crystal & space group & system & method & compression modulus [GPa] \\
\hline
HfZrCu$_2$Ga$_2$ & P-6m2, #187 & 2:2 superlattice & MACE-MPA-0 (machine-learned potential) & 114 \\
Fr$_2$ZnCdAs$_2$ & P-6m2, #187 & 2:2 superlattice & PET-MAD-S 1.6 (machine-learned potential) & 30 \\